First-principles data

Formula  Functional  Remark  0 K dissociation energy [eV]
unimolecular decomposition of the isolated SnCl2(NH3) cation to SnCl2 + NH3⁺  ωB97M-V//ωB97X-D3(BJ)  not checked against measurements  2.28
gas-phase dissociation AlCl2(OEt)⁺ → AlCl(OEt)⁺ + Cl  ωB97M-V//ωB97X-D3(BJ)  not checked against measurements  2.18
gas-phase release of a singly charged hydrogen cation from SnH3(SiH3)⁺ to form SnH2(SiH3)  ωB97M-V//ωB97X-D3(BJ)  not checked against measurements  7.46
gas-phase dissociation SH(OiPr)⁺ → S(OiPr)⁺ + H  ωB97M-V//ωB97X-D3(BJ)  not checked against measurements; the ion is at best metastable  3.16